Formula, Symmetry, System, experiment, Functional, Remark, Surface formation energy [J m⁻²]
cubic SrCu₂Ni₂F₁₂, Pn3̄, (3 0 1) slab, -, r2SCAN+U, may be polar, 0.8
MnTcO3, R3c, (01-12) surface, -, r2SCAN+U, may be polar, 1.4
monoclinic Sc₂Mn₃Si, C2, (1 1 1) slab, -, r²SCAN, -, 1.7
rhombohedral LuScVFe₃, R3m, (0001) slab, -, r²SCAN, -, 2.1
rhombohedral Mn₂Co₃, R3̄m, (011̄8) slab, -, r²SCAN, -, 2.1
tetragonal Mo₃Mn, P4/mmm, (2 0 3) slab, -, r²SCAN, -, 2.9
monoclinic BaCaB₄C₄, P2/c, (1 0 0) slab, -, r²SCAN, -, 0.7
trigonal MgBe₂(CN₂)₃, P3̄c1, (112̄0) slab, -, r²SCAN, perhaps lowered by a distortion, 0.3
orthorhombic RhPdSn, Pnma, (0 1 0) slab, -, r²SCAN, -, 1.5
hexagonal TaMnFe₃Ge, P6₃mc, (101̄3) slab, -, r2SCAN+rVV10, -, 2.8
zincblende indium monoarsenide, -, (1 1 0) slab, "surface energy = 0.43 J/m² (single crystal, (110) face, indentation)", r2SCAN+rVV10, -, 0.7
monoclinic Ga₃VO₇, C2, (0 0 1) slab, -, r²SCAN, -, 1.1
tetragonal KCoAs, P4/nmm, "(0 0 1) slab, spin-paired calculation", -, r2SCAN+rVV10, -, 0.2
trigonal Sc₃PtZn₂, P3̄m1, (0001) slab, -, r²SCAN, -, 1.4
V6InSn, Pm-3, (211) surface, -, PBEsol, -, 2.0
monoclinic Co₃Se₄ (tricobalt tetraselenide), C2/c, (4 2 1) slab, -, r²SCAN, -, 0.6
orthorhombic CoZn, Pnma, (0 1 0) slab, -, PBEsol, -, 1.6
cubic CoCuGa₂, Fm3̄m, (2 1 1) slab, -, r²SCAN, -, 1.2
tetragonal Ba₄Mn₂TiSnO₁₁, P4₂/mmc, (2 1 1) slab, -, r²SCAN, -, 1.0
tetragonal MgZnTe₂, I4̄2d, (1 0 2) slab, -, r²SCAN, -, 0.3
β-boracite (Mg₃B₇O₁₃Cl), -, (1 1 1) slab, -, r²SCAN, perhaps lowered by a distortion, 1.5
tetragonal Cu₃CdAs₄, I4̄2m, (3 0 1) slab, -, r2SCAN+rVV10, perhaps lowered by a distortion, 0.2
orthorhombic CrB (chromium monoboride), Cmcm, (1 3 1) slab, -, r²SCAN, -, 3.2
rocksalt chromium(III) nitride, Fm3̄m, (3 1 1) slab, -, r²SCAN, -, 2.8